Calculated properties

formula & symmetry & system & functional & remark & result & measured \\
\hline
B-type Sc₂O₃ & - & ε_[001] = -1.5%, uniaxial & r2SCAN & - & calculated smallest direct gap 4.331 eV & unstrained Sc2O3 (cubic, Ia-3): band gap 6.0 eV \\
V₂MoFe & F-43m & - & mBEEF & doubtful & calculated band gap 0.00 eV & - \\
Al₂PAsO₈ & Cmmm & +1.2% shear deformation between [001] and [100] & r2SCAN & - & lowest optical phonon at the zone centre (negative if imaginary) 191.9 cm⁻¹ & - \\
FrCsAt₂ & P4/mmm & -0.8% equibiaxial strain in (001) & HSE06 & - & calculated smallest direct gap 3.633 eV & - \\
Ga4AlBN6 & R3 & +1% uniaxial strain along [0001] & r2SCAN & - & energy relative to the unstrained cell 1.216 meV/atom; uniaxial stress, positive in tension 3.839 GPa & - \\
LaY₂Sn & P4/mmm & - & LDA & - & energy of formation -0.38 eV/atom & - \\
SrLa2S2F4 & I4/mmm & +1% biaxial strain in the (001) plane, other dimensions held & HSE06 & - & mean distance to the nearest neighbour 2.623 Å; shortest distance from S to its first shell of neighbours 2.917 Å; longest distance from S to its first shell of neighbours 3.194 Å & - \\
Sr₂GaO₄ & I4/mmm & with the lattice vectors of Sr₂AlO₄ & r2SCAN & - & lowest optical phonon at the zone centre (negative if imaginary) 125.7 cm⁻¹ & - \\
SrZn₂GeSi & Fmm2 & - & AM05 & - & calculated band gap 0.00 eV & - \\
LaPtNiAl & R3m & - & HSE06 & - & volume 19.8 Å³/atom & - \\
Sr₂Ga₂O₅ & C2/m & - & PBEsol & without LO-TO splitting & top optical phonon 638 cm-1 & - \\
ordered Hf₀.₂₅Zr₀.₇₅S₀.₂₅Te₁.₇₅ & P3m1 & - & HSE06 & doubtful: it includes the strain energy of another functional's geometry & energy of formation -1.13 eV/atom & - \\
Zr₄PtCu & I422 & - & PBEsol & - & resistivity times mean free path, ρλ (in the basal plane) 17.78 10⁻¹⁶ Ω m²; resistivity times mean free path, ρλ (along c) 10.54 10⁻¹⁶ Ω m²; Poisson's ratio (Hill average) 0.393; longitudinal speed of sound in a polycrystal 4.433 km/s; transverse speed of sound in a polycrystal 1.862 km/s; elastic Debye temperature 234.9 K & - \\
ordered Sn₀.₁₂₅Ge₀.₆₂₅Si₀.₂₅ & Cmm2 & - & r2SCAN & - & volume 23.5 Å³/atom & - \\
ordered In₀.₅Ga₀.₂₅Al₀.₂₅Sb₀.₅As₀.₂₅P₀.₂₅ & Cm & - & r2SCAN & - & hole mass (harmonic mean over directions) 0.116 m_e; highest zone-centre vibration of the computed cell 349.9 cm⁻¹; energy of mixing from In2GaAlAs3P and In2GaAlSb3P in the Cm structure 0.551 meV/atom & - \\
ordered In₀.₄Ga₀.₄Al₀.₂P & Imm2 & - & r2SCAN+D4 & doubtful & mean electron mass 0.39 m_e & - \\
BaCdAu₂Ag & F222 & - & HISS & - & volume 25.3 Å³/atom & - \\
pyrite-type GeN₂ & - & - & LDA & - & calculated smallest direct gap 2.949 eV & - \\
ordered Sn₀.₅Ge₁.₅C & P3m1 & - & OFR2 & - & calculated band gap 0.00 eV & - \\
Ta₅Cr & C2/m & +2% [001] uniaxial strain, lateral dimensions fixed & HSEsol & - & density of states within about 0.2 eV of the Fermi level 0.835 states/eV per atom; energy relative to the unstrained cell 5.968 meV/atom; uniaxial stress, positive in tension 5.674 GPa & - \\
BaIn₂O₄ & I4₁/amd & - & SevenNet-l3i5 (machine-learned potential) & - & lowest optical phonon at the zone centre (negative if imaginary) 93.51 cm⁻¹ & - \\
Pd₂Pt₃Ag₄ & Fmm2 & - & MACE-MPA-0 (machine-learned potential) & - & energy of formation 0.01 eV/atom & - \\
IrPS & P213 & +3.6% uniaxial strain along [001] & HSE06 & - & density 9.217 g/cm³; mean distance to the nearest neighbour 2.231 Å; shortest distance from P to its first shell of neighbours 2.177 Å; longest distance from P to its first shell of neighbours 2.385 Å; mean transverse strain -0.468 % & unstrained IrPS (pyrite type): density 9.4 g/cm³ (298 K, X-ray density) \\
ordered Ba₀.₇₅Sr₀.₂₅ & Pmm2 & - & mBEEF & - & energy of formation 0.02 eV/atom & - \\